formula & space group & method & calculated least direct gap by G0W0 with spin-orbit coupling [eV] & calculated excess of the least direct gap over the band gap by G0W0 with spin-orbit coupling [eV] \\
\hline
Be2F8Hf & I41/acd, tetragonal & G₀W₀@r²SCAN (with r²SCAN's spin-orbit coupling added) & 11.99 & 0.00 \\
BeGa4GeP8SnZn & P-421m, tetragonal & G₀W₀@r²SCAN (with r²SCAN's spin-orbit coupling added) & 1.84 & 0.00 \\